| Formula | Symmetry | Case | Theory | Remark | Ionization energy [eV] |
|---|---|---|---|---|---|
| LaAuO$_3$ | P2$_1$/m | (100) facet, thickness t = 3.8 Å | r²SCAN+rVV10 | - | 4.28 |
| Li$_4$SrBi$_2$ | R-3m | (11-20) facet, thickness t = 4.8 Å | HSE06 | - | 3.68 |
| Mg3Hf2TiN6 | - | (100) film, about 13 Å thick (on the ordered crystal's own axes), with Zn for the outermost Mg | r2SCAN | - | 4.28 |
| SrNiTeO$_6$ | P312 | (11-20) facet, thickness t = 5.0 Å | SCAN+rVV10 | - | 7.14 |
| In$_2$Sb$_4$Se$_4$Te$_5$ | Cm | sheet, 2-layer stack | rVV10 | doubtful | 5.23 |
| thallium(I) metaphosphate | P2$_1$/c | (001) facet, thickness t = 18.1 Å | r2SCAN | - | 6.94 |
| KGaSe2 | C2/c | (001) surface, 5.4 Å film | PBEsol | - | 5.20 |
| lead monoxide | P6$_3$mc | sheet, number of layers: 1 | r²SCAN+rVV10 | - | 4.88 |
| CsAsH2 | Cm | (010) surface, 5.9 Å film | WC | - | 3.18 |
| Bi$_3$InTe$_6$ | Cmc2$_1$ | (010) facet, thickness t = 7.6 Å | HISS | - | 5.80 |
| MgHg2Te3 | Cmc21 | (100) surface, 6.9 Å film | r2SCAN | - | 5.75 |
| SrGe$_2$As$_2$ | - | sheet | HSE06 | - | 4.65 |